1. 1T-hafnium(IV) telluride [P-3m1, #164]: r²SCAN+rVV10 spin polarization of the current (negative for minority spin) 0.00 %, √⟨v_F²⟩ 3.62 10⁵ m/s, smallest principal value of the plasma frequency tensor 0.51 eV, ρ × λ 146.5 10⁻¹⁶ Ω m², minimum ρλ over the transport axes 109.1 10⁻¹⁶ Ω m², resistivity times electron mean free path along the axis where the product is largest 464.7 10⁻¹⁶ Ω m²
2. Y2AgAl3 [Cm, #8]: DFT (r2SCAN) spin polarization of the current (negative for minority spin) 23 %, smallest principal value of the plasma frequency tensor 2.98 eV, intraband plasma frequency maximised over crystal directions 3.67 eV, ρ × λ 21.2 10⁻¹⁶ Ω m², minimum ρλ over the transport axes 17.3 10⁻¹⁶ Ω m², resistivity times electron mean free path along the axis where the product is largest 25.7 10⁻¹⁶ Ω m²